DFT results

| formula | space group | theory | bulk modulus B<sub>0</sub> [GPa] |
|---|---|---|---|
| HfZr<sub>2</sub>SiO<sub>8</sub> | No. 82 | GGA-PBEsol | 229 |